DFT results

A (001) slab of perovskite GdTiO3 (5.3 Å slab) was studied in PBEsol, where its DOS within ~0.2 eV of EF equals 0.521 states/eV per atom, its spin polarization P close to the Fermi level equals -52.72 % and its largest atomic spin magnetic moment equals 6.715 μB.
A (10-10) slab of Au7Cu2 (P-62m) (6.7 Å slab) was studied in r2SCAN, where its DOS within ~0.2 eV of EF equals 0.272 states/eV per atom.
Within rev-vdW-DF2, a (111) thin film of Rh3Ga (thickness t ≈ 13 Å) is found to have a DOS within ~0.2 eV of EF of 1.284 states/eV per atom.
Within PBEsol, the (100) surface of PtNi8 (I4/mmm) (3.7 Å film) is found to have a DOS within ~0.2 eV of EF of 1.838 states/eV per atom, a spin polarization P close to the Fermi level of -75.86 % and a largest atomic spin magnetic moment of 0.805 μB.
The (001) surface of CrAl2 (I41/amd) (5.8 Å film) was studied in HISS, where its DOS within ~0.2 eV of EF equals 0.328 states/eV per atom, its spin polarization P close to the Fermi level equals -23.55 % and its largest atomic spin magnetic moment equals 3.950 μB.
Within HSE06, a (010) slab of RhBi2 (P-1) (12.8 Å slab) is found to have a DOS within ~0.2 eV of EF of 0.307 states/eV per atom.
Within PBEsol, a (110) slab of Ca2YAg (P4mm) (12.9 Å slab) (remark: doubtful) is found to have a DOS within ~0.2 eV of EF of 1.137 states/eV per atom.
Within r2SCAN, a (11-20) slab of ZrNb3N4 (P-6m2) (6.0 Å slab) is found to have a DOS within ~0.2 eV of EF of 0.612 states/eV per atom.
Within PBEsol, the (100) surface of HfZr4C4 (I4/m) (11.1 Å film) is found to have a DOS within ~0.2 eV of EF of 0.293 states/eV per atom.
A (111) thin film of Fr2WBr6 (film thickness ~12 Å, plane indexed on the ordered lattice, Cl replacing the outermost Br atoms) was studied in BEEF-vdW, where its DOS within ~0.2 eV of EF equals 1.601 states/eV per atom.
Within HSE06, a (110) slab of Pd4AuZn5 (P4/mmm) (6.1 Å slab) (remark: doubtful) is found to have a DOS within ~0.2 eV of EF of 0.222 states/eV per atom.
Within HISS, a (110) slab of NbMnIrAl (F-43m) (4.3 Å slab) is found to have a DOS within ~0.2 eV of EF of 0.276 states/eV per atom, a spin polarization P close to the Fermi level of 41.51 % and a largest atomic spin magnetic moment of 3.984 μB.
A (010) thin film of ScAu5 (thickness ~8 Å, Cu replacing the outermost Au atoms) was studied in r2SCAN (remark: doubtful), where its DOS within ~0.2 eV of EF equals 0.479 states/eV per atom.
A (100) slab of Sc5GeS4 (I4/m) (8.2 Å slab) was studied in WC, where its DOS within ~0.2 eV of EF equals 0.471 states/eV per atom.
A (010) slab of Nb2Te3 (C2/m) (7.3 Å slab) was studied in PBEsol, where its DOS within ~0.2 eV of EF equals 0.470 states/eV per atom.
Within HSE06, a (11-20) slab of BaPdSbO6 (P312) (7.9 Å slab) is found to have a DOS within ~0.2 eV of EF of 0.400 states/eV per atom.
Within r2SCAN+SOC, a (100) slab of W2RuPt (I4/mmm) (7.8 Å slab) (remark: doubtful) is found to have a DOS within ~0.2 eV of EF of 0.867 states/eV per atom.
A (001) thin film of YScSb2 (approximately 8 Å thick, {110} in cubic notation, with bismuth replacing the outermost antimony) was studied in rMS-RPBEl, where its DOS within ~0.2 eV of EF equals 0.391 states/eV per atom.
A (110) thin film of SrTl (thickness ~8 Å, Ba replacing the outermost Sr atoms) was studied in r2SCAN (remark: doubtful), where its DOS within ~0.2 eV of EF equals 0.475 states/eV per atom.
Within HSE06, the (100) surface of YPd2Au8 (C2/m) (7.2 Å film) (remark: doubtful) is found to have a DOS within ~0.2 eV of EF of 0.293 states/eV per atom.
The (11-20) surface of RuNi (P3m1) (5.2 Å film) was studied in r2SCAN, where its DOS within ~0.2 eV of EF equals 1.339 states/eV per atom, its spin polarization P close to the Fermi level equals -10.55 % and its largest atomic spin magnetic moment equals 1.291 μB.
A (100) slab of MoCo2Pt (I-4m2) (7.3 Å slab) was studied in r2SCAN, where its DOS within ~0.2 eV of EF equals 0.806 states/eV per atom, its spin polarization P close to the Fermi level equals -3.17 % and its largest atomic spin magnetic moment equals 1.959 μB.
Within PBEsol, the (010) surface of La6Ru2Zn (C2/m) (5.2 Å film) is found to have a DOS within ~0.2 eV of EF of 1.067 states/eV per atom.
Within PBEsol, a (10-10) thin film of Ag2CrO2 (thickness ~10 Å, Au replacing the outermost Ag atoms) is found to have a DOS within ~0.2 eV of EF of 0.302 states/eV per atom, a spin polarization P close to the Fermi level of 75.20 % and a largest atomic spin magnetic moment of 2.354 μB.